Calculated properties

compound	space group	system	functional	remark	result
Al(CH3)2Cl* → Al(CH3)2* + Cl* step on a NiAl(110) slab with Al/Ni termination and 1.2 iPr-dad per nm² already adsorbed	-	1.64 nm² cell, iPr-dad: 1,4-diisopropyl-1,4-diazabutadiene	optB88-vdW//rev-vdW-DF2	the same calculation in rev-vdW-DF2 missed its lab check on clean surfaces' barriers; the saddle has no imaginary mode on a rigid slab; the clean surface's cell may differ in width	transition-state destabilisation relative to the clean surface, both energies referenced to the gas (positive = less stable) -0.37 eV
clean (111) surface of aluminum	-	band of the skeletal bend at CH bonded to two C (mixed with the skeletal bend at CH bonded to Al and two C; the lower in wavenumber of 2 such; one mode per cell) at the reacting site after the step RuCp2 → Ru(C5H5)* + C5H5*, 1.1 nm² cell	PBEsol	such values missed their lab check in r2SCAN+rVV10; the product may have lower forms	ω_harm 569 1/cm
the gas-phase dissociative electron attachment e⁻ + IrCp(PH3) → Ir(PH3)⁻ + Cp	-	-	CCSD(T)//ωB97X-D3(BJ)	not checked against measurements; a ground state's spin is unsure	minimum energy thermochemically required for the reaction at 0 K 2.57 eV
scission of surface-bound Al(CH3)3 into surface-bound Al(CH3)2 and CH3 on Ru(10-15) predosed with Al to 5.9 atoms/nm²	-	1.35 nm² cell	RPBE//rev-vdW-DF2	no saddle, as the path falls straight to the products; further bonds break past the saddle; the top lies below the separated reactants or products	top of the proposed energy profile, with the gas-phase reactant as the zero of energy -0.59 eV
regular Si atom (as a self-trapping site) near the interface of SiO2 on Si(001) (model 4)	-	1.9 Å into the amorphous SiO2 from interface 1, at a site bonded to 4 O	HSE06	one site in one model	net spin moment, q = 0 0.00 μ_B
low-cristobalite SiO2 (101) facet terminated by single silanols at 4.9/nm²	-	O atom (in C4H12NO3Si; bonded to O and C; accepting an H bond from O) of the adsorbed product of the step O-SiH2(NEt2)* + O3 → O-SiH2(NEtCHMe-OOOH)* (earlier: SiH2(NEt2)2 binds at O-H and loses NEt2 as HNEt2), coverage 0.61 per nm²	r2SCAN on r2SCAN+rVV10 geometries	the product may have lower forms; less sure, as electrons probably drifted into a level that the hole pulls down	Bader charge of O with the core hole (hole charge included) -0.33 e; gain in QTAIM electron population of the adsorbate due to the core hole (exaggerates the charge transfer) 0.08
Si3H8* → SiH3SiH2SiH2* + H* elementary reaction on Si-terminated MnP-type RhSi ((011) facet, axes b < a < c) with an Cl precoverage of 8.8 per nm²	-	1.58 nm² cell	harmonic transition-state theory on RPBE//rev-vdW-DF2	the barrier may be too low, as DFT didn't follow the whole path	common logarithm of the rate constant of the back reaction in s⁻¹ per site, at 300 °C and unit coverages 5.6; log₁₀ of the reaction probability per gas-surface collision at 300 °C, without blocking by the layer -14.8
reaction Al(N(CH3)2)(C2H5)* → Al(N(CH3)2)* + C2H5* on Al-terminated D023-ZrAl3(110)	-	-	RPBE//rev-vdW-DF2	-	transition-state energy relative to the adsorbed reactant 0.74 eV
amorphous In2O3 (a-In2O3)	-	O atom (bonded to 5 In at 2.13 to 2.54 Å), defect-free, quenched sample 5	LAK on r2SCAN geometries	such values missed their lab check; a learned potential made the glass; the sign means little, as η is near 1	C_Q(¹⁷O) 3.12 MHz
β-silicon nitride	P6_3/m, hexagonal	Mg–Si complex (Mg_{Si}–Si_{N}), in its lowest form at each charge	DD-r2SCAN	not checked against measurements	(+/0) level relative to the valence band maximum 3.59 eV; linear pressure coefficient of ε(+1/0) − E_VBM 27 meV/GPa; pressure derivative of the (+1/0) level depth below the conduction-band minimum -13 meV/GPa
hydroxylated monoclinic HfO2(-111) surface (2.3 terminal OH/nm², 2.3 bridging OH/nm²)	-	N atom (bonded to C and Mo; one of 2 alike) of intact adsorbed Mo(NtBu)2(NMe2)2, coverage 0.57 per nm²	r2SCAN on r2SCAN+rVV10 geometries	-	initial-state Bader charge of N (no core hole) -1.10 e; Bader charge of N with the core hole (hole charge included) -1.05 e; gain in QTAIM electron population of the adsorbate due to the core hole (exaggerates the charge transfer) 0.20; range of initial-state N 1s core-level shifts among like atoms (max − min) 0.13 eV
MoP (molybdenum phosphide)	P-6m2, hexagonal	Cd interstitial	optB86b-vdW on r2SCAN geometries	not checked against measurements; it pushes an atom of P off its site	E_sol(Cd) vs. bulk Cd 7.77 eV
wurtzite aluminum nitride	-	Be–Zr complex (Be_{Al}–Zr_{Al}), in its lowest form at each charge	DD-r2SCAN	not checked against measurements	(0/-) level relative to the valence band maximum 5.55 eV; linear pressure coefficient of ε(0/-1) − E_VBM 13 meV/GPa; pressure derivative of the (0/-1) level depth below the conduction-band minimum 31 meV/GPa
surface-hydroxylated α-Al2O3(0001) with bridge-bonded OH at an areal density of 15.3 nm⁻²	-	band of the Mo-O stretch of OH bonded to Mo (one mode per cell) at the reacting site after the step O-MoCl4* + H2O → O-MoCl3(OH)* + HCl (earlier: MoCl5 binds at O-H and loses Cl as HCl), 1.4 nm² cell	PBEsol	such values missed their lab check in r2SCAN+rVV10; the product may have lower forms; less sure, as it couples to atoms that were held	ω_harm 629 1/cm
gaseous InMe2(NEt2)	-	name: (diethylamido)dimethylindium	G0W0@ωB97X-D3(BJ)//ωB97X-D3(BJ)	not checked against measurements	vertical ionization energy from occupied level 20 (counted from the HOMO, degenerate levels as one) 26.9 eV
elementary step SiHCH3* → CH3* + SiH* over Mo/Si-terminated MoSi2(110) (tetragonal phase)	-	-	harmonic transition-state theory on optB88-vdW//rev-vdW-DF2	the same calculation in rev-vdW-DF2 missed its lab check on barriers	log10 of the forward rate coefficient in s⁻¹ at 200 °C 2.0; log10 of the forward rate coefficient in s⁻¹ at 300 °C 3.8; log10 of the forward rate coefficient in s⁻¹ at 400 °C 5.2; common logarithm of the rate constant of the back reaction in s⁻¹ per site, at 300 °C and unit coverages 9.2